Calculated properties

formula	symmetry	system	method	remark	result
(110)-oriented Ag₄Ba₃La surface	P4/mmm, tetragonal	13.9 Å thick film	DFT-PBEsol	-	density of states N(E) averaged over approximately EF ± 0.2 eV 1.011 states/eV per atom
Ir₂NbRh	P4/mmm, tetragonal	molybdenum-on-niobium substitution, on 1 of 8 sublattice sites	DFT-r2SCAN	-	density of states N(E) averaged over approximately EF ± 0.4 eV 0.441 states/eV per atom
Bi₄S₂Sb₂Te₇	P1, triclinic	free-standing 2D crystal, 1 ML	rVV10	-	cleavage energy Ecl 0.4 J m⁻²
YZrP2	R-3m	-	DFT-PBEsol	-	formation energy -1.6 eV atom⁻¹
In₃Ir₂Ti₃	P6̄2m, hexagonal	scandium-on-titanium substitution, on 1 of 9 sublattice sites	DFT-HSE06	-	substitution energy E_sub -0.4 eV
(100)-oriented HfIr₂Sc surface	I4/mmm, tetragonal	4.4 Å thick film	r2SCAN+D3(BJ)	-	density of states N(E) averaged over approximately EF ± 0.2 eV 0.623 states/eV per atom
PdSi₂Zr₂	Immm, orthorhombic	neutral palladium vacancy, 35-atom cell, chemical potentials of the pure elements	DFT (LDA)	doubtful: it includes the strain energy of another functional's geometry	energy of formation 2.9 eV
CuF₄Sr	I4/mcm, tetragonal	neutral strontium vacancy, 24-atom supercell	DFT-PBEsol	-	M_tot per cell 2 μ_B; maximum atom-resolved spin moment 0.362 μ_B
InSSc₂	-	(112̄0) slab, ≈9-Å-thick layer with the outermost S substituted by O, indices in the ordered crystal's lattice basis	DFT-HSE06	-	density of states N(E) averaged over approximately EF ± 0.2 eV 0.478 states/eV per atom
(100)-oriented Mn₂P₂Zr surface	I4/mmm, tetragonal	7.6 Å thick film	DFT-r2SCAN	doubtful	density of states N(E) averaged over approximately EF ± 0.2 eV 0.937 states/eV per atom
(110)-oriented BiGa₂Ge surface	I4̄2d, tetragonal	10.6 Å thick film	HISS	doubtful: it includes the strain energy of another functional's geometry	specific surface energy 0.4 J m⁻²
Ge₄SSe₄Sn	R3m, rhombohedral	-	DFT-HSE06	-	computed electronic band gap 0.6 eV
BaGaPtSn₂	I4mm, tetragonal	antimony-on-tin substitution, 25% Sb substitution	rMS-RPBEl	-	density of states N(E) averaged over approximately EF ± 0.4 eV 0.336 states/eV per atom
YHBrI	R3m	sheet, 1 layer	TASK	doubtful	IP 6.7 eV
AlAs₆Ga₃In₂	P4̄m2, tetragonal	tin-on-gallium substitution (site 2 of 2), on 1 of 6 sublattice sites	DFT-r2SCAN	-	substitution energy E_sub 1.5 eV
(101̄0)-oriented AlAu₄MgZn₂ surface	R3̄m, rhombohedral	6.5 Å thick film	DFT-HSE06	-	work function Φ 4.3 eV